First-principles data

formula; space group; case; method; result
Zr₂WGe₆; C222; -; PET-OMat-S (machine-learned potential); volume 17.3 Å³ per atom
GeSi₃O₈; P2/m; +1% uniaxial strain along [100]; rigid-ion Morse (force field); volume 8.7 Å³ per atom
InBi; Immm; +0.5% uniaxial strain along [100]; MACE-MPA-0 (machine-learned potential); "energy relative to the unstrained cell 0.110 meV/atom; uniaxial stress, positive in tension 0.228 GPa"
PbSn; R3̄m; -3% biaxial strain in the (10-10) plane; LDA; "density of states within about 0.2 eV of the Fermi level 0.487 states/eV per atom; mean Fermi velocity 14.32 10⁵ m/s; mean in-plane stress, positive in tension -1.368 GPa"